## one Ca interstitial in hydrogenated amorphous silicon carbide, a-SiC:H, at 42% H, net charge 0, mean of per-cell minimum-energy sites
PBEsol on r2SCAN geometries results
remark: not checked against measurements; the glass is a bond-switching model; the glass settled further in some cells
solution energy (against bulk Ca): 0.05 eV
solution energy (against a free Ca atom): -2.06 eV

## rhodium aluminide in Pm-3m, Mg-for-Rh substitution
RPBE results
remark: not checked against measurements
formation energy relative to that of Mg's most stable site (extreme Rh-rich limit, where a native defect costs no energy): 3.78 eV
formation energy relative to that of Mg's most stable site (extreme Al-rich limit, where a native defect costs no energy): 0.76 eV
formation energy relative to that of Mg's most stable site (chemical potentials midway between their two extremes): 2.27 eV

## tantalum disilicide(11-21) surface in P6422, outer planes as cut: Si/TaSi/Si/TaSi at depths of 0.0/0.1/1.5/1.6 Å
RPBE//rev-vdW-DF2 results
remark: not checked against measurements
work function: 4.25 eV
experiment: TaSi2 (P6222): work function 4.71 eV (298 K)

## surface decomposition of Al(CH3)2Cl2* to Al(CH3)2Cl* + Cl* on the Al termination of θ-CuAl2(001)
RPBE//rev-vdW-DF2 results
remark: this method puts whole depositions too far uphill
reaction energy (each species adsorbed separately): -0.15 eV

## single gas-phase pair of neutral Ca and Cs atoms, lowest electronic state found, positive when Cs carries the partial positive charge
scalar-relativistic r2SCAN results
dipole moment (0.25 Å apart): 0.85 D
dipole moment (0.3 Å apart): 0.66 D
dipole moment (0.35 Å apart): -0.64 D
dipole moment (0.4 Å apart): -1.90 D
dipole moment (0.45 Å apart): -1.72 D
dipole moment (0.5 Å apart): -1.35 D

## amorphous HfO2 with 6.7 OH/nm², reaction [C6H5S]* + HfCl4 → Cl* + [C6H5S]HfCl3 at a full inhibitor layer of benzenethiol (bound by PhSH + OH* → C6H5S* + H2O; 4.2 per nm²), less one molecule per cell,, 10 Pa gas pressure, 1.19 nm² cell
transition-state theory on ωB97M-V//r2SCAN+rVV10 results
remark: not checked against measurements; from a constrained structure, not a true saddle; one patch of a glass that a learned potential made; the products lie above the transition state; with estimated vibrations
Arrhenius activation energy of the reaction from the adsorbed state (250 °C): 0.87 eV
log10 of the rate constant of the reaction from the adsorbed state in s⁻¹ (250 °C): 4.7
log10 of the reaction probability per collision (250 °C): -0.4

## 4H-carborundum, O-B pair (O(i)–B(C)), 4H polytype, charge -1, on the C site with 4 Si at 1.89 Å, atom: Si with 1 B at 1.89 Å and 3 C at 1.90 Å, 1.9 Å from the defect
HSE06 ΔSCF on r2SCAN geometries results
remark: such values missed their lab check; the frozen core may make Si's shifts 10 to 20% too large
core-level Si 2p binding-energy shift (relative to the same site in the perfect crystal): -1.28 eV
core-level Si 2p binding-energy shift (relative to the mean over Si's sites in the perfect crystal): -1.30 eV

## dissociation of adsorbed CH3C(CH)C(CH2)CH3 into adsorbed CH3C(C)C(CH2)CH3 and adsorbed H on the Ru/Si-terminated (110) surface of CsCl-type RuSi
RPBE//rev-vdW-DF2 results
activation barrier from the adsorbed reactant: 0.68 eV